First-principles data

We ran r2SCAN on platinum in place of an copper atom in amorphous Cu₅₀Zr₅₀ (mean across local environments, one per site) (remark: not checked against measurements; a learned potential made the glass; some hops end in hardly any well; sites were chosen for an easy hop of the host's atom) and found that its Em into a neighbouring V_Cu is 1.03 eV. We ran PBEsol on r²SCAN geometries on gold in place of an copper atom in amorphous Cu₅₀Zr₅₀ (mean across local environments, one per site) (remark: not checked against measurements; a learned potential made the glass; some hops end in hardly any well; sites were chosen for an easy hop of the host's atom) and found that its Em into a neighbouring V_Cu is 0.83 eV.